We ran DFT (PBEsol) on lithium gallium oxide [P4/mmm] and found that its relative energy vs. R-3m ordering is 157.9 meV/atom.

We ran DFT (LDA) on ordered Mg<sub>0.5</sub>Zn<sub>0.5</sub>Se [Fd-3m] and found that its relative energy vs. R-3m ordering is -0.023 meV/atom.

When CoNi [Fd-3m] is calculated with r²SCAN+rVV10 (remark: doubtful: it includes the strain energy of another functional's geometry), the relative energy vs. R-3m ordering is 2.548 meV/atom.

When ordered Hf<sub>0.5</sub>Zr<sub>0.5</sub>C [Fd-3m] is calculated with DFT (r2SCAN) (remark: doubtful: it includes the strain energy of another functional's geometry), the relative energy vs. R-3m ordering is -0.014 meV/atom.

When ordered PbSe<sub>0.5</sub>Te<sub>0.5</sub> [P4/mmm] (P2/m order with 67% unlike pairs) is calculated with DFT (PBE), the relative energy vs. R-3m ordering is 26.10 meV/atom.

When LiSbTe<sub>2</sub> [P4/mmm] is calculated with DFT (PBEsol), the relative energy vs. R-3m ordering is 51.99 meV/atom.

When CdPbTe<sub>2</sub> [Imma] is calculated with MS2 (remark: doubtful: it includes the strain energy of another functional's geometry), the relative energy vs. R-3m ordering is 10.36 meV/atom.

When Sn2SSe [P4/mmm] is calculated with DFT (PBE), the relative energy vs. R-3m ordering is 9.580 meV/atom.